Simulation summary

Σ13 (31-40)[0001] symmetric tilt grain boundary in hcp Hf | r2SCAN meta-GGA (remark: may depend on the cell's size; the boundary is a wide layer) | radius of the largest interstitial hole, to the nearest nucleus 2.23 Å
Ag_6 cluster on hydroxylated α-Al₂O₃(0001) with 15.3 bridging OH groups per nm², adsorbed without reacting with the surface | r2SCAN+rVV10 (remark: this method missed its lab check; the flat form isn't level) | energy of the heaped or upright form less the flat-lying form -0.03 eV